[hybrid DFT (HSE06)] alpha-GaN, interstitial nickel atom, charge +1, spin 1/2, about Cs symmetry, nucleus: Ga with 4 N at 1.89 to 2.05 Å and 1 Ni at 2.42 Å, 2.42 Å from the atom with the most spin (remark: the isotropic part lacks core polarization): principal ⁶⁹Ga hyperfine value (smallest in size) = -12.6 MHz, principal ⁶⁹Ga hyperfine value (middle in size) = -13.3 MHz, principal ⁶⁹Ga hyperfine value (largest in size) = -14.8 MHz